compound & space group & case & theory & remark & result \\
\hline
SrCuSb & P63/mmc & (0001) surface, slab: large & DFT-r2SCAN & - & adsorption energy of H by r2SCAN -0.67 eV \\
Li$_{3}$LaPt$_{2}$ (0001) surface & P6/mmm & slab: large & DFT-r2SCAN & - & adsorption energy of H by r2SCAN -0.79 eV \\
NdCoSi$_{2}$ & Cmcm & - & DFT-r2SCAN & −0.42 eV and −0.75 eV on other faces & adsorption energy of H by r2SCAN -0.41 eV \\
Pd$_{20}$Hg$_{3}$P$_{6}$ (111) surface & Fm$\bar{3}$m & slab: large & DFT-r2SCAN & - & adsorption energy of H by r2SCAN -0.24 eV; adsorption energy of S by r2SCAN -0.763 eV; adsorption energy of H less that of S by r2SCAN 0.52 eV \\